DFT results

When the (110) surface of LiAgSb [F-43m] is calculated with r²SCAN, the work function is 4.5 eV.
We ran r²SCAN on the (1 0 0) surface of Pd5Al3 [Pbam] and found that its work function is 4.5 eV.
When the (01-12) surface of SmBi8 [P-3m1] is calculated with r2SCAN+rVV10, the work function is 4.2 eV.
When the (1 1 0) surface of LaInTe [P4/nmm] is calculated with r2SCAN+rVV10, the work function is 3.4 eV.
When the (1 0 1) surface of Sr2ZnF2 [I4/mmm] is calculated with r²SCAN, the work function is 2.4 eV.
When the (1 0 -1) surface of Nb6C5N [C2/m] is calculated with r²SCAN, the work function is 3.5 eV.
We ran r²SCAN on the (1 0 3) surface of TiMoB4 [Immm] and found that its work function is 4.1 eV.
When the (2 2 1) surface of Co3Pt [Pm-3m] is calculated with r²SCAN, the work function is 4.8 eV.
We ran PBEsol on the (1 1 0) surface of AcMg2In [Fm-3m] and found that its work function is 3.4 eV.
We ran r²SCAN on the (11-2) surface of LiGe [P2/m] and found that its work function is 3.8 eV.
We ran r²SCAN on the (1 0 0) surface of V2Mn5Co2Al3 [I-4m2] and found that its work function is 4.7 eV.
When the (3 1 3) surface of Mg2AuGa8 [P4/mmm] is calculated with r²SCAN, the work function is 4.2 eV.